First-principles data

wurtzite AlN (P63mc), Fe on Al's site, charge -1, spin 2, about Cs symmetry, nucleus: Al with 4 N at 1.84 to 1.91 Å, 3.09 Å from the atom with the most spin | r²SCAN on HSE06 geometries | aluminum-27 nuclear quadrupole coupling eQV_zz/h -4.24 MHz | spin density integrated over the atom's Voronoi cell 0.005 electrons